Computed values

When a freestanding (100)-oriented tetragonal ZrO₂ (P42/nmc) thin film with a thickness of 5 cation layers (indexed on a 3.6 × 3.6 × 5.2 Å cell, bare) is calculated with PBEsol on r2SCAN+rVV10 geometries (remark: not checked against measurements), the E_surf (mean of both faces) is 1.51 J m-2, the relative energy ΔE referenced to monoclinic P21/c bulk is 785.8 meV per cation, the relative energy of the parent bulk polymorph, referenced to bulk monoclinic P21/c is 78.7 meV per cation and the magnitude of the vacuum potential step across the slab is 0.00 eV.